DFT results

Calculations on an O atom (bonded to 2 Ga and 1 Zn; 3.34 Å from the defect) at interstitial H (charge -1; as H on metal; nearest metals In at 1.7 Å, Ga at 2.5 Å, Ga at 3.1 Å, Ga at 3.1 Å and In at 3.2 Å) in amorphous In-Ga-Zn-O (In:Ga:Zn = 1:2:1) with r2SCAN (remark: not checked against measurements; a learned potential made the glass; usually not the lowest form at this charge; without the cell's charged background, about 0.2 eV higher per unit of positive charge; with the core hole its sign may differ) yield an O 1s binding energy shift in the initial-state approximation, relative to the O mean in the pristine film of 0.20 eV and an initial-state O 1s core-level shift (CLS) from the same atom's binding energy in the pristine structure of 0.06 eV.

With r2SCAN, we obtain for an O atom (of a hydroxyl; neighbours Zn at 2.00 Å (which has 4 O), Zn at 2.03 Å (4 O), Zn at 2.13 Å (4 O); H at 0.970 Å; 0.97 Å from the defect) at interstitial H (charge -1; as a hydroxyl; nearest metals Zn at 2.3 Å, In at 2.4 Å, Zn at 2.5 Å, Zn at 2.6 Å and In at 3.1 Å) in amorphous In-Zn-O with In:Zn = 1:2 (remark: not checked against measurements; a learned potential made the glass; it may ionize in a larger cell; metals trap two of the electrons, and in HSE06 such forms are almost never as stable as charge +1; includes a lasting rearrangement of the glass; without the cell's charged background, about 0.2 eV higher per unit of positive charge; with the core hole its sign may differ) an O 1s binding energy shift in the initial-state approximation, relative to the O mean in the pristine film of 1.42 eV and an initial-state O 1s core-level shift (CLS) from the same atom's binding energy in the pristine structure of 1.00 eV.